Calculated properties

At the r²SCAN+rVV10 level, Cs2TlBi2 (space group C2/c) shows a ⟨V_Bader⟩(Cs) of 42.4 Å³, a ⟨V_Bader⟩(Tl) of 38.1 Å³ and a ⟨V_Bader⟩(Bi) of 49.1 Å³.
According to r²SCAN+U, PuOF2 (space group C2/c) has a ⟨V_Bader⟩(Pu) of 16.2 Å³, a ⟨V_Bader⟩(O) of 15.2 Å³ and a ⟨V_Bader⟩(F) of 16.6 Å³.
According to r2SCAN meta-GGA, Pr2Ni5B4 (space group C2/m) has a ⟨V_Bader⟩(Pr) of 18.6 Å³, a ⟨V_Bader⟩(Ni) of 12.9 Å³ and a ⟨V_Bader⟩(B) of 8.8 Å³.
According to r²SCAN+rVV10, Mn2IrS6 (space group P-1) has a ⟨V_Bader⟩(Mn) of 8.8 Å³, a ⟨V_Bader⟩(Ir) of 14.8 Å³ and a ⟨V_Bader⟩(S) of 22.4 Å³.